First-principles data

formula; theory; remark; thermochemical onset at 0 K [eV]
reaction GaCl(OH2)(g) + e⁻ → GaCl⁻(g) + H2O⁺(g) + e⁻; B2GP-PLYP-D3(BJ)//ωB97X-D3(BJ); not checked against measurements; 12.60